Computed values

- Al3Ga2P3Sb2 (Imm2), (010) facet, 10.1 Å film: hybrid DFT (HSE06) calculated smallest direct gap 1.395 eV